## beta-gallium oxyhydroxide
r²SCAN results
mean net atomic charge of Ga from Bader analysis: 2.01 e
mean net atomic charge of O from Bader analysis: -1.32 e
mean net atomic charge of H from Bader analysis: 0.63 e

## monoclinic Pt3Cu2Zn4 (C2/m)
r²SCAN results
bulk modulus: 171 GPa

## C6H14Ge3N2O6 (P21212)
r2SCAN+rVV10 results
electron effective mass along the a axis: 0.57 mₑ
electron effective mass along the b axis: 0.76 mₑ
me*[001]: 28 mₑ

## rhombohedral YInTeS (R3m)
r2SCAN+rVV10 results
number of electrons in occupied 4d states per Y atom: 1.8
number of electrons in occupied 5s states per In atom: 1.8
normalized first moment of the occupied In 5s projected density of states about the VBM: -3.98 eV
number of electrons in occupied 5p states per In atom: 1.1
number of electrons in occupied 5s states per Te atom: 1.7
normalized first moment of the occupied Te 5s projected density of states about the VBM: -11.47 eV